When Rb2CuNiO4 (space group Fdd2) is calculated with r2SCAN+U shifted to the HSE06 gap, the refractive index at long wavelengths is 1.80, the electronic permittivity is 3.23, the refractive index at 589 nm is 1.88, the birefringence at long wavelengths is 0.492, the birefringence at 589 nm is 0.607 and the Abbe number is 13.
We ran r2SCAN+rVV10 shifted to the HSE06 gap on cyclotriborazane (B₃N₃H₁₂) and found that its refractive index at long wavelengths is 1.55, its electronic permittivity is 2.42, its refractive index at 589 nm is 1.57, its birefringence at long wavelengths is 0.034, its birefringence at 589 nm is 0.036 and its Abbe number is 63.